DFT results

Task: estimate the PW6B95-D3(BJ)//ωB97X-D3(BJ) result for an intermediate of the gas-phase ligand exchange Hf(N(CH3)2)3Cp + AlH3 → HfH(N(CH3)2)3 + AlH2Cp (singlet state, old and new bonds both present) (remark: not checked against measurements).
Answer: 298 K enthalpy referenced to the isolated reactants -28.0 kJ mol⁻¹